Calculated properties

When rs-Zn0.67Mg0.33O with 4.17% Zr and 4.17% charge-compensating vacancies on the cation sites (unstressed, disorder represented by a single Zn28Mg16Zr2O48 quasirandom cell) is calculated with r²SCAN+rVV10, the effective coordination number of Zn is 5.8, the mean bond length of Zn is 2.113 Å, the effective coordination number of Mg is 5.9, the mean bond length of Mg is 2.105 Å, the effective coordination number of Zr is 5.8 and the mean bond length of Zr is 2.101 Å.
When wz-ZnO with a cation-site Co concentration of 16.7% (unstressed, disorder represented by a single Zn40Co8O48 quasirandom cell) is calculated with r²SCAN+rVV10, the effective coordination number of Zn is 4.0, the mean bond length of Zn is 1.966 Å, the effective coordination number of Co is 4.0, the mean bond length of Co is 1.970 Å, the effective coordination number of O is 4.0 and the mean bond length of O is 1.967 Å.
We ran r²SCAN+rVV10 on Cd-doped layered hexagonal ZnS (41.7% of cation sites, layers held flat) (unstressed, disorder represented by a single Zn28Cd20S48 quasirandom cell) and found that its effective coordination number of Zn is 3.5, its mean bond length of Zn is 2.334 Å, its effective coordination number of Cd is 4.2, its mean bond length of Cd is 2.561 Å, its effective coordination number of S is 3.5 and its mean bond length of S is 2.409 Å.